Simulation summary

HSE06 on r2SCAN+rVV10 geometries gives aluminum-doped Hf0.5Zr0.5O2, monoclinic P21/c polymorph, 6.25% cation-site substitution, 1.56% of O sites vacant as compensation (zero external stress, random alloy modelled by one Hf15Zr15Al2O63 SQS) (remark: not checked against measurements) a calculated band gap (counting any defect levels) of 5.35 eV.